Computed values

r²SCAN predicts that a Zn atom (neighbours O at 1.86, 1.92, 1.98 and 1.99 Å; nearest metal Zn at 2.98 Å; 2.44 Å from the defect) at interstitial H (charge +1; as a hydroxyl; nearest metals Zn at 2.4 Å, Zn at 2.4 Å, Zn at 2.5 Å, Ga at 2.6 Å and Zn at 2.6 Å) in amorphous In-Ga-Zn oxide (In:Ga:Zn = 1:3:6) (remark: not checked against measurements; a learned potential made the glass; without the cell's charged background, about 0.2 eV higher per unit of positive charge; with the core hole its sign may differ) has a Zn 1s binding energy shift without final-state effects, relative to the Zn average in the defect-free film of -0.22 eV and an initial-state Zn 1s core-level binding energy shift relative to the same atom in the defect-free structure of -0.46 eV.
LAK on r2SCAN geometries predicts that a Ga atom (bonded to 5 O; 3.91 Å from the defect) at interstitial H (charge -1; as H on metal; nearest metals Ga at 1.6 Å, Ga at 2.1 Å, In at 2.9 Å, Ga at 3.0 Å and Ga at 3.0 Å) in indium gallium oxide (amorphous, 1 In per 5 Ga) (remark: such values missed their lab check; a learned potential made the glass; usually not the lowest form at this charge) has a ⁷¹Ga C_Q of 13.5 MHz.
RPA on r2SCAN's orbitals predicts that an additional Ag atom in organosilicate glass (SiCOH) containing one CH3 group for every three Si (+1 charge state, average over supercells) (remark: not checked against measurements; the glass is a bond-switching model; from 1 of 3 cells) has a change in the 10 Å migration barrier from the lowest site, relative to r2SCAN of -0.03 eV.
optB88-vdW gives MoS2 [P63/mmc, No. 194] (2H phase, stretched in the [10-10] direction, transverse and shear stresses relaxed) a true stress σ at a tensile strain of 15% of 19.6 GPa, a true stress σ at a tensile strain of 17.5% of 21.3 GPa, a true stress σ at a tensile strain of 20% of 22.6 GPa, a true stress σ at a tensile strain of 22.5% of 23.6 GPa, a true stress σ at a tensile strain of 25% of 24.1 GPa and a true stress σ at a tensile strain of 27.5% of 24.0 GPa.
r²SCAN gives Ga migration by the vacancy mechanism in ZrN [Fm-3m] (on N's site, paired with a vacancy of N) (remark: not checked against measurements; activation energies built on it missed their lab check) a migration energy for three-dimensional diffusion of 3.32 eV and an E_saddle,max (solute hops) − E_min (solute–vacancy pair) of 3.19 eV.
PBEsol on HSE06 geometries predicts that Ir(i) in 4H-SiC [P63mc, No. 186] (4H polytype, charge 0, spin 1/2, about C1 symmetry, nucleus: Si with 3 C at 1.81 to 2.03 Å and 1 Ir at 2.14 Å, 2.87 Å from the atom with the most spin) has a spin density integrated over the atom's Voronoi cell of 0.030 electrons.
rev-vdW-DF2 predicts that an ordered monolayer of the amine C4H11N (R-NH2 → RNH2*, R = butyl) on bare TiC(100) (5.36 molecules per nm², 1 per cell) (remark: this kind of calculation missed its lab check; such changes were mostly too negative) has a WF shift vs. uncoated substrate of -2.59 eV.
B2GP-PLYP-D3(BJ)//ωB97X-D3(BJ) gives the gas-phase ion-pair formation e⁻ + Hf(OMe)4(SMe2) → Hf(OMe)4⁻ + Me2S⁺ + e⁻ (remark: not checked against measurements) a thermodynamic threshold (T = 0 K) of 9.83 eV.
LAK on r2SCAN geometries gives an O atom (bonded to 2 In and 2 Ga; 3.44 Å from the defect) at an O vacancy with one H 2.6 Å away (charge -1; as H on metal; the missing O was bonded to 2 In and 1 Ga; the metals nearest to the vacant site are In at 1.4 Å, In at 1.9 Å, Ga at 2.2 Å, In at 3.4 Å and In at 3.4 Å) in indium gallium oxide (amorphous, 2 In per 1 Ga) (remark: such values missed their lab check; a learned potential made the glass; metals trap two of the electrons, and in HSE06 such forms are almost never as stable as charge +1) a C_Q (e²qQ/h) of ¹⁷O of 1.49 MHz.
HISS predicts that V_O near the a-ZrO2/a-SiO2 interface (d = 0.6 Å from interface 2 into a-ZrO2, first shell 1 Si / 2 Zr, E_F = E_V (a-ZrO2), μ ref. O2 molecule) (remark: one site in one model; the defect moves or rebonds away from this site; a lower structure may be missing; not checked against measurements) has an E_f (q = +2) of -3.46 eV.
optB88-vdW//rev-vdW-DF2 predicts that Si2H6 adsorbed on Cl-precovered Mo(321) with 7.2 Cl atoms per nm² (cell cross-section 1.11 nm^2) (remark: the same calculation in rev-vdW-DF2 missed its lab check on clean surfaces; the layer rearranges into a higher form than its reference, and a lower one may exist; an adsorbed state may be short-lived; it may split as it lands) has an E_ad (negative = bound) of -0.65 eV and a ΔΔE_ads vs. clean surface (positive = weaker binding) of 1.88 eV.
PBE0-D3(BJ)/SMD//B3LYP-D4 with 12 explicit outer waters gives the aqueous equilibrium [Cr(C5H7O2)(H2O)4]²⁺ ⇌ [Cr(C5H7O2)(OH)(H2O)3]⁺ + H⁺ (ligand, in any protonation state: acetylacetonate) (remark: the same calculation in ωB97M-V/SMD missed its lab check; the method's mean absolute error on like measurements is 2.2 log units) an acidity constant pK_a at 25 °C of 3.2.
harmonic transition-state theory on optB88-vdW//rev-vdW-DF2 gives Si3H8* + Br* → SiH3SiH2SiH2* + HBr* on Si/Ti-terminated C54-type TiSi2(131) (a < b < c setting) (remark: the same calculation in rev-vdW-DF2 missed its lab check on barriers; the saddle has no imaginary mode on a rigid slab; close to its periodic image, so may depend on the cell's size) a log10 of the forward rate coefficient in s⁻¹ per surface site at 200 °C, for unit coverages of the reactants of -9.7, a log10 of the forward rate coefficient in s⁻¹ per surface site at 300 °C, for unit coverages of the reactants of -5.7 and a log10 of the forward rate coefficient in s⁻¹ per surface site at 400 °C, for unit coverages of the reactants of -2.9.
r2SCAN+rVV10//rev-vdW-DF2 predicts that P(CH3)2 adsorbed on Al/Cu-terminated θ-CuAl2(101) (remark: the same calculation in rev-vdW-DF2 missed its lab check) has a formation energy relative to CH4(g), PH3(g) and H2(g) of -0.30 eV.
RPBE//r2SCAN+rVV10 predicts that the reaction Co* + PEt3(g) → Co(PEt3)* at the added Co atom (originally bonded to 4 Cl) on CoCl2(10-14) with one added CoCl2 unit (1.49 nm^2 surface supercell) (remark: not checked against measurements; its electronic state is in doubt) has a reaction energy for uptake of the ligand of -1.30 eV.
r²SCAN gives an O vacancy in a stack of amorphous Al2O3 sandwiched between TiN(001) electrodes (N = 8.6×10¹³ cm⁻², a-Al2O3 site coordinated to 3 Al, 5.4 Å from the electrode's outermost plane at interface 1) (remark: one site in one model; includes a wider rearrangement of the stack; a lone defect's would differ; not checked against measurements) an E_scav of this O onto an interior N site of the electrode, that N pushed towards or into the interface (negative = favourable) of 4.91 eV.